DFT results

formula & system & theory & remark & result \\
\hline
low-density a-InGaZnO$_{4}$ model with ρ = 5.53 g·cm⁻³ & O atom (bonded to 4 In; 3.03 Å from the defect) at an O vacancy (charge 0; the missing O was bonded to 2 In and 1 Ga; nearest metals Ga at 1.8 Å, In at 1.8 Å, In at 2.7 Å, Ga at 2.9 Å and Zn at 3.3 Å) & DFT (r2SCAN) & such values missed their lab check; a learned potential made the glass & ¹⁷O quadrupole coupling C_Q (eQV_zz/h) -2.10 MHz; electric field gradient asymmetry parameter 0.53 \\
N-decorated asymmetric Σ75 (3 -4 0)/(2 -11 10) grain boundary (52.2°) in bcc Mo & lowest arrangement found, 2.69 solute atoms per nm² & RPBE & not checked against measurements & average segregation energy per solute atom, referenced to the solute's most stable site in bulk Mo (negative = bound) -1.89 eV \\
reaction Rh(MeCp)(chd)(g) → Rh(s) + 33/4 C(s) + 15/4 CH4(g) & chd: 1,3-cyclohexadiene & RPBE//rev-vdW-DF2 & this method missed its lab check, putting depositions too far uphill & reaction energy from total electronic energies -4.02 eV; reaction free energy at 200 °C with each gas at 1 bar -5.77 eV; reaction free energy at 300 °C with each gas at 1 bar -6.10 eV; reaction free energy at 400 °C with each gas at 1 bar -6.41 eV \\
atomic N adsorbed on α-cristobalite SiO2(101) with 4.9 F per nm² & coverage 0.61 per nm², reacted: NO (with O from the surface, on Si) & HSE06-D3//r2SCAN+rVV10 & not checked against measurements; other products may be lower & adsorption energy with surface reaction, referenced to the gas-phase molecule (exothermic negative) -0.72 eV \\
polar orthorhombic (Pca21) ZrO2 with Mo on 6.25% of the cation sites and compensating vacancies on 3.12% of the cation sites & stress-free, one quasi-random Zr29Mo2O64 cell, uniform polarization reversal with the polar and spacer layers swapping roles & r2SCAN+rVV10 & not checked against measurements & energy of the switched state relative to the initial state, with the dopant sites unchanged 9.8 meV per formula unit; half the switched polarization along c 55.7 μC/cm² \\
Cl substituting for Si at the (211) twin boundary in C11b WSi2 & one solute atom per 0.85 nm² & DFT-PBEsol & not checked against measurements & Rice-Wang change in cleavage work per impurity atom (negative when embrittling), impurity at its minimum-energy site on either cleaved surface -3.26 eV \\
pristine monoclinic HfO$_{2}$(001) & etch step NF3(g) → F (on 2 Hf) + NF2 (on 1 Hf) (NF3 breaking its N-F bond), 1.06 nm² surface cell & HSE06-D3(BJ)//r2SCAN+rVV10 & not checked against measurements; the surface is metastable, as it has a lower form & initial-state adsorption energy E$_{ads}$ (negative values indicate binding) -0.22 eV; product energy with respect to the separated reactants -1.15 eV \\
GaEt3 adsorbed on fluorinated bixbyite In2O3(111), with 10.1 F per nm² & coverage 0.56 × 10¹⁴ cm⁻², molecular state & r2SCAN+rVV10 & the gap nearly closes, so it's sensitive to the cell and method; one of several forms of this termination; at best metastable, as a reacted form is lower in r2SCAN+rVV10 & net QTAIM charge of the adsorbate 0.87 e; adsorption-induced vacuum level shift -1.61 eV; magnitude of the net Hirshfeld spin moment on the adsorbate 1.01 μB \\